Compound, Functional, Remark, Result
SiH₃CH₃* → CH₃* + SiH₃* on the Si-terminated ZrSi₂(021) surface (c < a < b), rev-vdW-DF2, this method missed its lab check, transition-state energy relative to the adsorbed reactant 1.01 eV; energy of the activated complex relative to the reactant in the gas phase 0.54 eV
SiH₂Cl* dissociation to SiH₂* + Cl* at the (110) surface of molybdenum, optB88-vdW//rev-vdW-DF2, the same calculation in rev-vdW-DF2 missed its lab check; the saddle is mainly another motion than the bond's breaking, transition-state energy relative to the adsorbed reactant 0.40 eV